Crystal; Symmetry; Case; Method; Remark; Result
Mg2Ni5CuB; P4/mmm; (001) surface, no spin; DFT (r2SCAN); -; specific surface energy 2.00 J m⁻²
ZnTe (dopant: P, doping density: 10^19/cm³, growth: 800 °C at anion share 0.2); -; -; our DFT code (r2SCAN); in holes, at the solubility limit; log10 of the maximum achievable doping in cm⁻³ 20.24
Y2O3 at Δμ(O) = −3 eV with an atom missing from a fourfold-coordinated site adjacent to germanium; -; -; VASP (PBEsol, Makov-Payne); -; "trap depth E_t for the first electron 2.09 eV; optical trap depth E_opt for the first electron 3.65 eV"
hexagonal TlPdGd; P-62m, No. 189; -; DFT (r2SCAN); -; "largest atom-resolved magnetic moment 7.14 μB; spontaneous magnetization 1.28 T; spin polarization ratio at the Fermi energy (absolute value) 13 %; energy by which FM order is favored over the best competing order 3 meV per magnetic atom"
tetragonal Sn3RhNd; I4mm, No. 107; -; DFT (r2SCAN); 4f moments left out; net magnetic moment μ 0.00 Bohr magnetons per atom
Y2GeI2; P3m1; -; r2SCAN+rVV10; -; V/N 32.5 Å3/atom
tetragonal BeCaO2; I-42d, No. 122; compare: mixture; DFT (LDA); -; "DFT-LDA atomic volume 9.62 Å3/atom; E_f (LDA) -3.038 eV atom⁻¹"
tetragonal indium oxychloride; P4/nmm, No. 129; -; r2SCAN+rVV10; -; E_form -1.57 eV atom⁻¹
trigonal Ti2Mg2C (0001); P-3m1, No. 164; -; RPBE; -; "chlorine adsorption energy calculated with the RPBE functional -1.96 eV; RPBE-calculated adsorption energy E_ads for OH -1.59 eV; relative adsorption energy E_ad(Cl) − E_ad(OH) at the RPBE level -0.38 eV"
tetragonal antimony oxybromide; P4/nmm, No. 129; -; hybrid DFT (HSE06); -; calculated min. direct gap 2.85 eV
pyrochlore Pt2Lu2O7; -; -; DFT (r2SCAN); -; calculated E_gap 2.00 eV
tetragonal Al5Pt4Ir9Zr2 (001); P4/mmm, No. 123; -; DFT (r2SCAN); -; specific surface energy 2.34 J m⁻²
rhombohedral KRbSi2H6; R-3m, No. 166; -; DFT (PBE); -; V/N 20.3 Å3/atom
monoclinic HgMgP2O7; C2, No. 5; -; DFT (r2SCAN); -; "ρ_calc 5.16 g/cm3; cohesion energy 4.86 eV atom⁻¹"
Mg in Al16Ga20N36; -; -; HSE06 configuration-coordinate curves (equal parabolas), with PBE+U band edges corrected to HSE06; -; energy barrier for hole capture 0.00759 eV
LaCuPb; P63mc; -; DFT (r2SCAN); -; "ρ_calc 8.91 g/cm3; ΔE vs. competing phases 24 meV atom⁻¹; cohesion energy 4.08 eV atom⁻¹; DOS at E_F 0.10 per eV per atom"
Si: the Si(001) surface with 1 Si and 4 H added, structure b7fe5a; -; -; our DFT code (PBEsol); -; energy referenced to the starting point -1.22 eV
orthorhombic NpLiO4; Cmmm, No. 65; -; DD-r2SCANH with spin-orbit coupling; -; DD-r2SCANH minimum direct gap minus fundamental gap 0.04 eV
hexagonal AuMg3 (11-22); P63/mmc, No. 194; -; DFT (r2SCAN); -; specific surface energy 1.05 J m⁻²
PON; Cc; -; DFT (r2SCAN); -; "ρ_calc 2.69 g/cm3; ΔE vs. competing phases -53 meV atom⁻¹; cohesion energy 4.95 eV atom⁻¹"
tetragonal ThLaGeAs (001); P4/mmm, No. 123; -; RPBE; -; "E_a(N2(g) dissociative adsorption, RPBE) 1.13 eV; RPBE molecular adsorption energy of N2 -0.17 eV; final-state energy E_FS for N2 dissociation (adjacent fragments, RPBE) -1.10 eV"
hexagonal Cu3Y2CaSi3; P-6m2, No. 187; -; DFT (r2SCAN); -; net magnetic moment μ 0.00 Bohr magnetons per atom
orthorhombic Al2YLaO6; Pmn21, No. 31; -; DD-r2SCANH with spin-orbit coupling; -; DD-r2SCANH minimum direct gap minus fundamental gap 0.00 eV
triclinic Cr2BrCl4F; P1, No. 1; -; r2SCAN+rVV10; -; V/N 22.0 Å3/atom
tetragonal K2CsBN2; I4/mmm, No. 139; -; hybrid DFT (HSE06); -; calculated min. direct gap 3.16 eV
tetragonal Al4Pa; I4/mmm, No. 139; -; DFT (r2SCAN); -; V/N 19.1 Å3/atom
rhombohedral Cd3Sb4O12F2; R-3m, No. 166; -; DFT (r2SCAN); -; net magnetic moment μ 0.00 Bohr magnetons per atom
triclinic GaTl3S3; P-1, No. 2; -; G₀W₀@r2SCAN; -; calculated E_g,dir − E_g (G0W0, no excitonic effects) 0.25 eV
hexagonal Ni2Sc4Y3; P-62m, No. 189; -; DFT (r2SCAN); -; E_form -0.06 eV atom⁻¹
tetragonal InBa2O3Cl; P4/nmm, No. 129; -; hybrid DFT (HSE06); -; calculated min. direct gap 4.10 eV
Sb impurity in Cu at 350 °C and +0.4 GPa; -; -; DFT (PBEsol); positive pressure is hydrostatic tension; "vacancy–solute binding energy 0.468 eV; solute–vacancy exchange migration energy E_m 0.454 eV"
orthorhombic Al2Ba; Imma, No. 74; -; DFT (r2SCAN); -; E_form -0.28 eV atom⁻¹